Simulation summary

| compound | system | method | remark | result |
|---|---|---|---|---|
| a-InGaZnO (In:Ga:Zn = 4:1:1) | In atom (bonded to 5 O; 3.48 Å from the defect) at an O vacancy (charge +2; the missing O was bonded to 2 In and 1 Ga; nearest metals Ga at 2.2 Å, In at 2.3 Å, In at 2.4 Å, Zn at 3.0 Å and In at 3.0 Å) | DFT (r2SCAN) | such values missed their lab check, which had only other elements; a learned potential made the glass; includes a lasting rearrangement of the glass; the sign means little, as η is near 1 | quadrupole coupling constant C_Q of ¹¹⁵In -152 MHz; electric-field-gradient (EFG) asymmetry η 0.95 |
| rearranged form of amorphous InGaZnO4 with OH, then modified (OH replaced by Br: 6.9 per nm²) | recoil ejection of InBr from the surface, kick along the outward normal to the group InBr as a whole, which has 3 In-O and 2 In-Br bonds to the surface and whose In lies 1.83 Å below the highest atom, 1.16 nm² cell at 0 K | HSE06 on r²SCAN geometries | not checked against measurements; a learned potential made the glass | frozen-fragment dissociation energy for loss of neutral InBr 6.70 eV |
| SiH₂Cl₂ adsorbed on the clean m-ZrO₂(001) surface | coverage 0.93 per nm², intact | RPBE-D3//r²SCAN+rVV10 | not checked against measurements; the surface is metastable, as it has a lower form; at best metastable, as a reacted form is lower in r2SCAN+rVV10; a bond of the surface opens | adsorption energy, defined as E(adsorbate/surface) − E(surface) − E(free adsorbate) -1.43 eV |
| atomic Nb on Si-terminated NbSi₂(101̄2) with 9.8 Si per nm² preadsorbed | 1.53 nm² cell | optB88-vdW//rev-vdW-DF2 | the same calculation in rev-vdW-DF2 missed its lab check on clean surfaces; the surface itself rearranges | formation energy with respect to Nb(s) -0.73 eV; change in E_ads with respect to the pristine surface (positive = less strongly bound) -1.07 eV |